YPd₂Si (space group Pnma, no. 62) by DFT (r2SCAN) → a-axis plasma energy 2.3 eV, b-axis plasma energy 3.0 eV, c-axis plasma frequency 1.9 eV
Hf₄BN₃ (space group Pm-3m, no. 221) by DFT (r2SCAN) → Drude plasma frequency 5.8 eV, root-mean-square Fermi velocity 0.77 ×10⁶ m/s, logarithmic average phonon frequency ω_log 26 meV, Allen–Dynes root-mean-square phonon frequency ω_2 41 meV, λ⟨(ħω)²⟩ 1000 meV², phonon energy at which the cumulative electron-phonon coupling λ(ω) reaches half its total 20 meV